First-principles data

r²SCAN predicts that B4FeHf [Pbam] has a Bader partial charge averaged over Hf sites of 1.94 e, a Bader partial charge averaged over Fe sites of 0.41 e and a Bader partial charge averaged over B sites of -0.59 e.
r²SCAN predicts that Nb2Rh5Si [Pbam] has an ωp of 2.52 eV, a Fermi-surface rms average of vF of 2.06 ×10⁵ m/s, an interconnect figure of merit ρλ of 18.1 ×10⁻¹⁶ Ω m², a plasma frequency along the direction where it is lowest of 2.40 eV, a maximum plasma frequency of 2.69 eV and a ρλ along the most favorable axis of 17.1 ×10⁻¹⁶ Ω m².
r²SCAN predicts that CMo2 [R-3m] has an avg. Im ε_inter for λ from 800 to 2500 nm of 29.
r²SCAN+rVV10 predicts that ordered CsBa0.5Ca0.5Br3 [Pmmn] has a mean atomic volume of 42.0 Å³/atom.
r²SCAN predicts that TiPd6In [P4/mmm] has a C11 of 230 GPa, a C12 of 156 GPa, a C13 of 145 GPa, a C33 of 229 GPa, a C44 of 89.8 GPa and a C66 of 96.0 GPa.
r²SCAN gives C2Cr4GaP [P-6m2] a saturation magnetization of 0.022 T and a DOS spin polarization at EF of 76 %.
r²SCAN gives ordered RbMg0.5Zn1.5F6 [R-3m] a N(EF) of 0.27 per eV per atom.
r²SCAN predicts that ScHfSi2 [Amm2] has a mean atomic volume of 17.4 Å³/atom.
r²SCAN+U gives KWF6 [P-1] a magnetization M of 0.12 μB per atom.
r²SCAN predicts that B4Co11Sm3 [P6/mmm] has a distance between the nearest cobalt and boron atoms of 2.05 Å, a distance between nearest cobalt atoms of 2.43 Å and a distance between the nearest samarium and cobalt atoms of 2.90 Å.
r²SCAN gives Cu2FO4P [C2/c] a Bader partial charge averaged over Cu sites of 1.34 e, a Bader partial charge averaged over P sites of 3.88 e, a Bader partial charge averaged over O sites of -1.46 e and a Bader partial charge averaged over F sites of -0.74 e.
r²SCAN+rVV10 predicts that C20H22N2O10S2Zn [C2/m] has a Zn quadrupolar coupling magnitude of 17.0 MHz, a highest nuclear quadrupole resonance frequency of zinc of 5.09 MHz, a main component Vzz of the EFG tensor at S of -1.24 ×10²¹ V/m², an asymmetry parameter of the electric field gradient at S of 0.53, a S quadrupolar coupling magnitude of 2.08 MHz and a highest nuclear quadrupole resonance frequency of sulfur of 1.09 MHz.